biaxially strained (+1.5%) clean Si(001)-(2×1), reaction SiH2Cl2(g) → SiHCl2* + H* (dissociative adsorption) at the two atoms of one dimer (bare Si and bare Si), cell cross-section 2.44 nm² parallel to the surface | transition-state theory on r²SCAN+rVV10 (remark: this method missed its lab check on barriers) | log10 k_ads→TS (k in s⁻¹) at 800 °C 10.7 | log10 k_ads→TS (k in s⁻¹) at 1000 °C 10.9
α-cristobalite SiO2(101) with 4.9 single silanols per nm², reaction O-SiH3* + MeOH → O-SiH2(OMe)* + H2 (co-reactant's ligand exchange; following O-H* + SiH3(NiPr2) → O-SiH3* + HNiPr2; the grafted Si is bonded to one O of the surface), 1.63 nm² cell | transition-state theory on r²SCAN+rVV10 (remark: this method missed its lab check on barriers; a higher saddle may lie on the way) | log10 surface reaction rate constant (s⁻¹, from the adsorbed state, 300 °C) -0.4 | log10 surface reaction rate constant (s⁻¹, from the adsorbed state, 400 °C) 1.2
amorphous Si3N4 with NH2 and NH surface densities of 4.3 and 4.3 nm⁻², etch step (*N)SiF3 + HF(g) + H2O(g) → *NH + H2O(g) + SiF4(g) (HF breaking the last Si-N back bond, with H2O as the proton's relay; once the site has reacted with 2 HF; the site also has a dative bond to *NH2), silicon atom with starting bonds of 1.61, 1.61 and 1.63 Å to fluorine and 1.72 and 2.15 Å to nitrogen, losing the 1.72 Å bond, 1.16 nm² simulation cell | transition-state theory on rev-vdW-DF2//r²SCAN+rVV10 (remark: r2SCAN+rVV10 missed its lab check on barriers; a higher saddle may lie on the way; its edge-sharing tetrahedra may be unusually reactive; one patch of a glass that a learned potential made; one site of one small amorphous model; the surface is metastable, as it has a lower form) | log10 of the elementary-step rate constant in s⁻¹ from the adsorbed state at T = 25 °C -14.2 | log10 of the elementary-step rate constant in s⁻¹ from the adsorbed state at T = 250 °C -3.3 | log10 of the elementary-step rate constant in s⁻¹ from the adsorbed state at T = 600 °C 2.4
dimerized Ge(100)-(2×1) with one terminal Ge-H bond per dimer atom, etch step (*Ge)2(*GeH)GeF + HF(g) + NH3(g) → (*Ge)2GeF2 + *GeH2 + NH3(g) (HF breaking the Ge-Ge dimer bond, with NH3 as the proton's relay), computational cell spanning 1.28 nm² in the surface plane | transition-state theory on HSE06-D3(BJ)//r²SCAN+rVV10 with a ωB97M-V cluster correction (remark: r2SCAN+rVV10 missed its lab check on barriers; this method's largest rise lies between other states) | log10 of the elementary-step rate constant in s⁻¹ from the adsorbed state at T = 25 °C -1.6 | log10 of the elementary-step rate constant in s⁻¹ from the adsorbed state at T = 600 °C 8.0
bare TiN(100) facet, reaction GaEt3 → GaEt2* + Et* (dissociative adsorption), cell cross-section 1.16 nm² parallel to the surface | transition-state theory on rev-vdW-DF2//r²SCAN+rVV10 (remark: r2SCAN+rVV10 missed its lab check on barriers; a structure isn't fully relaxed) | log10 k_ads→TS (k in s⁻¹) at 100 °C 2.8 | log10 k_ads→TS (k in s⁻¹) at 200 °C 4.9 | log10 k_ads→TS (k in s⁻¹) at 300 °C 6.3 | log10 k_ads→TS (k in s⁻¹) at 400 °C 7.3
a-InGaZnO4 at a surface coverage of 6.9 OH/nm², reaction O-InEt2* + H2O → O-InEt(OH)* + C2H6 (co-reactant's ligand exchange; following O-H* + InEt3 → O-InEt2* + C2H6; the grafted In is bonded to two O of the surface), calculated in a cell of 1.16 square nanometers | transition-state theory on RPBE//r²SCAN+rVV10 (remark: r2SCAN+rVV10 missed its lab check on barriers; one patch of a glass that a learned potential made; other bonds change too; the barrier may be largely the molecule's release from another site) | log10 surface reaction rate constant (s⁻¹, from the adsorbed state, 300 °C) 0.6 | log10 surface reaction rate constant (s⁻¹, from the adsorbed state, 400 °C) 2.3
hydroxylated m-HfO2(001) surface with 7.6 nm⁻² of bridging OH, reaction O-H* + O-SiH(NMe2)2* → (O)2SiH(NMe2)* + HNMe2 (later ligand exchange; following O-H* + SiH(NMe2)3 → O-SiH(NMe2)2* + HNMe2; the grafted Si is bonded to one O of the surface), calculated in a cell of 1.06 square nanometers | transition-state theory on HSE06-D3(BJ)//r²SCAN+rVV10 (remark: r2SCAN+rVV10 missed its lab check on barriers; a higher saddle may lie on the way; a lower path may exist; the products lie above the transition state) | decadic logarithm of the unimolecular rate constant in s⁻¹ for barrier crossing at 100 °C 2.4 | decadic logarithm of the unimolecular rate constant in s⁻¹ for barrier crossing at 200 °C 4.5 | decadic logarithm of the unimolecular rate constant in s⁻¹ for barrier crossing at 300 °C 5.9 | decadic logarithm of the unimolecular rate constant in s⁻¹ for barrier crossing at 400 °C 6.9
hydroxylated α-Al2O3(0001), with 15.3 bridging OH per nm², reaction Co(CO)3(NO) → Co(CO)2(NO)* + CO (neutral ligand's displacement), 1.37 nm² cell | transition-state theory on ωB97M-V//r²SCAN+rVV10 (remark: not checked against measurements; its electronic state is in doubt) | log10 k_ads→TS (k in s⁻¹) at 300 °C 3.2 | log10 k_ads→TS (k in s⁻¹) at 400 °C 4.8
bare (110)-oriented rutile SnO2 surface, etch step *OH + *OH → *O + H2O(g) (H2O forming from OH and a neighbouring OH; once the site has reacted with 2 HCl), computational cell spanning 1.29 nm² in the surface plane | transition-state theory on HSE06-D3(BJ)//r²SCAN+rVV10 (remark: not checked against measurements; sensitive to the slab's thickness; the initial surface may have a lower form; the products lie above the transition state) | decadic logarithm of the rate coefficient in s⁻¹ for passage over the barrier at 25 °C -24.3 | decadic logarithm of the rate coefficient in s⁻¹ for passage over the barrier at 250 °C -8.1 | decadic logarithm of the rate coefficient in s⁻¹ for passage over the barrier at 600 °C 0.6